DFT results

[r²SCAN] low-density non-crystalline InGaZnO4 (mass density 5.53 g/cm³), Ga atom (bonded to 4 O at 1.84 to 1.86 Å), pristine, quenched model 8 (remark: such values missed their lab check; a learned potential made the glass; the sign means little, as η is near 1): gallium-71 quadrupolar coupling C_Q = -6.9 MHz, quadrupolar asymmetry parameter ηQ = 0.98